First-principles data

1. Fe4Co3(0001) surface [R-3m], 11.3 Å film: PBEsol WF 4.11 eV
2. V3N2 [R-3c], (0001) surface, 4.7 Å film: LDA WF 5.44 eV
3. VFePtPd(100) surface [I-4m2], 5.6 Å film: r²SCAN+rVV10 (remark: doubtful) WF 4.46 eV
4. IrCo2Pt(11-20) surface [R-3m], 4.0 Å film: r2SCAN WF 4.53 eV
5. MgCo2B2(100) surface [I4/mmm], 3.4 Å film: AM05 WF 3.63 eV
6. WMo2Al8(100) surface [C2/m], 9.0 Å film: r2SCAN WF 4.10 eV
7. Cu3AsTe4(010) surface [Pmn21], 14.3 Å film: r2SCAN WF 5.26 eV
8. BaAuIn2Ge(100) surface [I4mm], 7.0 Å film: r²SCAN+SOC WF 3.67 eV
9. LaNi2Al5(010) surface [Immm], 14.0 Å film: SG4 WF 3.94 eV
10. La4In3(11-20) surface [R-3], 14.6 Å film: PBEsol WF 2.81 eV
11. Ag2GaAl6(100) surface [C2/m], 4.2 Å film: r2SCAN WF 4.44 eV
12. FeIr2Ni8(110) surface [C2/m], 3.4 Å film: HISS (remark: doubtful) WF 4.42 eV
13. RhSn2(311) surface [Fm-3m], 11.4 Å film: r²SCAN+SOC WF 4.63 eV
14. Ca2PtPd(110) surface [Fm-3m], 7.3 Å film: optB88-vdW WF 3.48 eV
15. Ti2RuAu(110) surface [P4/mmm], 4.3 Å film: HSE06 WF 4.19 eV
16. Co2NiGa3(10-10) surface [P-3m1], 7.0 Å film: HSE06 (remark: doubtful) WF 4.39 eV
17. Sn3CuO4 [Amm2], sheet, 2 layers: rVV10 (remark: doubtful) WF 4.70 eV
18. WIr2Al8 [Immm], (001) surface, 11.0 Å film: TM WF 4.75 eV
19. Ag2Al(100) surface [P4/nmm], 10.0 Å film: r2SCAN WF 4.16 eV
20. AuCuNi3Sn2(010) surface [Cm], 7.8 Å film: PBEsol WF 4.66 eV
21. SrMgPdSi2(100) surface [I-4m2], 4.2 Å film: PBEsol WF 2.83 eV
22. SrMg6La5, (001) film, about 8 Å thick ({110} on the underlying cubic axes), with Lu for the outermost La: PBEsol WF 3.45 eV
23. Ta2Nb2CN3(11-20) surface [P-3m1], 4.6 Å film: HSE12 WF 4.04 eV
24. TiTa2NbC4(100) surface [I-4m2], 8.8 Å film: PBEsol WF 3.65 eV
25. CaCu9Cd2, (100) film, about 8 Å thick, with Ag for the outermost Cd: SG4 WF 4.35 eV
26. Sc2RuZn2(101) surface [I4/mmm], 9.4 Å film: HSE12s WF 3.28 eV
27. Zr2IrP(001) surface [P21/m], 21.2 Å film: LDA WF 2.23 eV
28. TiNb3C2P2(11-20) surface [P3m1], 8.1 Å film: r2SCAN WF 4.03 eV
29. Ti4Fe5Ga(110) surface [P4/mmm], 4.1 Å film: r²SCAN+rVV10 (remark: doubtful) WF 4.22 eV
30. Sr4CaZn(110) surface [P4/mmm], 11.1 Å film: r2SCAN WF 2.65 eV
31. MgIrZn2(100) surface [I4/mmm], 3.8 Å film: r2SCAN WF 3.14 eV
32. ScPt2Zn2Ga2(0001) surface [R-3m], 6.9 Å film: LDA WF 4.25 eV